Calculations on Fe2SbAs3 in P21 with r²SCAN+rVV10 yield a shear modulus of elasticity of 84 GPa and an elastic modulus of 201 GPa.
With DFT-r2SCAN, we obtain for Ca2Gd3Bi3TeO13 in C2/m a shear modulus of elasticity of 17 GPa and an elastic modulus of 46 GPa.
Calculations on TlGeTeO6 in P312 with r²SCAN+rVV10 yield a shear modulus of elasticity of 40 GPa and an elastic modulus of 106 GPa.
With r²SCAN+rVV10, we obtain for SrGaPO in R3m a shear modulus of elasticity of 39 GPa and an elastic modulus of 99 GPa.
With DFT-r2SCAN, we obtain for ScCo2P2 in I4/mmm a shear modulus of elasticity of 105 GPa and an elastic modulus of 264 GPa.
With DFT-r2SCAN, we obtain for NaGaO2 in Pna21 a shear modulus of elasticity of 35 GPa and an elastic modulus of 91 GPa.
With DFT-r2SCAN, we obtain for Ho3Cu3AlSi2 in Cmc21 a shear modulus of elasticity of 61 GPa and an elastic modulus of 152 GPa.
Calculations on Mg4N2Te in Fd-3m with r²SCAN+rVV10 yield a shear modulus of elasticity of 39 GPa and an elastic modulus of 102 GPa.